Simulation summary

BaPb₃ in P6₃/mmc, #194 by r²SCAN+rVV10 -> density 9.40 g/cm³, energy above competing phases -15 meV/atom, cohesive energy 3.38 eV/atom, states at Fermi level 0.42 per eV per atom [expt.: BaPb3 (Mg3In type, R-3m): density = 9.62 g/cm³ (single crystal, X-ray density, single-crystal X-ray diffraction)]
TiNbO₃ in R3c, #161 by r²SCAN+U -> density 5.58 g/cm³, energy above competing phases 187 meV/atom
CuVF₈ in P2₁2₁2, #18 by r²SCAN+U -> density 3.80 g/cm³, energy above competing phases 19 meV/atom
TlSbSe₂ in P2₁/m, #11 by r²SCAN+rVV10 -> density 7.15 g/cm³, energy above competing phases 7 meV/atom, cohesive energy 3.02 eV/atom
Ce2Be10C7 in I4/mmm by PBE -> density 4.70 g/cm³, energy above competing phases 36 meV/atom, cohesive energy 5.52 eV/atom, states at Fermi level 0.21 per eV per atom
lead aluminate (PbAl₂O₄) in Ama2, #40 by r2SCAN -> density 5.42 g/cm³, energy above competing phases 5 meV/atom, cohesive energy 5.77 eV/atom [expt.: PbAl2O4 (P21): density = 5640 kg/m³]
PbFe₃Ti₄O₁₂ in Im3̄, #204 by r²SCAN+U -> density 5.89 g/cm³, energy above competing phases 44 meV/atom
ordered Sr₀.₅Ca₀.₅CO₃ in R3̄, #148 by r2SCAN -> density 3.10 g/cm³, energy above competing phases 22 meV/atom, cohesive energy 6.04 eV/atom
LiBeN in F4̄3m, #216 by r2SCAN -> density 2.44 g/cm³, energy above competing phases 168 meV/atom, cohesive energy 4.22 eV/atom
cobalt metaborate (CoB₂O₄) in Pc, #7 by r2SCAN -> density 4.08 g/cm³, cohesive energy 6.21 eV/atom
MnAs₂O₄ in P2₁, #4 by r²SCAN+U -> density 4.08 g/cm³, energy above competing phases -36 meV/atom
KTl₅S₃ in Cm, #8 by r²SCAN+rVV10 -> density 7.27 g/cm³, energy above competing phases 3 meV/atom, cohesive energy 3.00 eV/atom
Mg₂Ni₃O₈ in C2/m, #12 by r²SCAN+U -> density 4.68 g/cm³
NiRuAs in P4/nmm, #129 by r2SCAN -> density 9.93 g/cm³, cohesive energy 4.74 eV/atom, states at Fermi level 1.08 per eV per atom
TiMnFe₂Sb₂ in Pmm2, #25 by PBE -> density 7.25 g/cm³, energy above competing phases 378 meV/atom, cohesive energy 3.88 eV/atom, states at Fermi level 0.78 per eV per atom
TaTe₂Br₆ in P1̄, #2 by r2SCAN -> density 4.15 g/cm³, energy above competing phases 18 meV/atom, cohesive energy 3.04 eV/atom